Simulation summary

formula & space group & method & ρλ figure of merit along the worst transport axis [×10⁻¹⁶ Ω m²] \\
\hline
AlAuCa & P4/nmm & r²SCAN & 42.0 \\